Calculated properties

| Crystal | System | Theory | Ir-Ir bond length (min) [Å] | Largest bond length d(Ir–Ir) [Å] | Ir(surface)-N(adsorbate) bond distance [Å] |
|---|---|---|---|---|---|
| adsorbate-free Ir(111) | surface Ir atom (bonded to 9 Ir, and to N of the adsorbate; 0.1 Å above the adsorbate-free surface's top heavy atom) beside intact adsorbed pyridine, surface concentration Γ = 0.98 nm⁻² | r2SCAN+rVV10 | 2.71 | 2.78 | 2.14 |